Simulation summary

a-InGaZnO4, In atom (bonded to 6 O at 2.10 to 2.61 Å), quenched sample no. 7, free of defects by HSE06 on r²SCAN geometries (remark: such values missed their lab check, which had only other elements; a learned potential made the glass) → C_Q (e²qQ/h) of ¹¹⁵In -238 MHz
a-In2O3, In atom (bonded to 5 O; 3.20 Å from the defect) at interstitial H (charge +1; as a hydroxyl; nearest metals In at 2.6 Å, In at 2.6 Å, In at 2.9 Å, In at 3.0 Å and In at 3.2 Å) by LAK on r²SCAN geometries (remark: such values missed their lab check, which had only other elements; a learned potential made the glass) → C_Q (e²qQ/h) of ¹¹⁵In 223 MHz
non-crystalline In–Ga–Zn oxide with [In]:[Ga]:[Zn] = 2:1:1, In atom (bonded to 5 O; 3.04 Å from the defect) at an O vacancy holding one H (charge -1; as H on metal; the missing O was bonded to 1 In and 2 Ga; nearest metals Ga at 1.8 Å, In at 2.1 Å, Ga at 2.7 Å, In at 3.2 Å and Zn at 3.3 Å) by r2SCAN (remark: such values missed their lab check, which had only other elements; a learned potential made the glass; it may ionize in a larger cell; metals trap two of the electrons, and in HSE06 such forms are almost never as stable as charge +1; includes a lasting rearrangement of the glass) → C_Q (e²qQ/h) of ¹¹⁵In 231 MHz, asymmetry parameter of the nuclear quadrupole interaction 0.55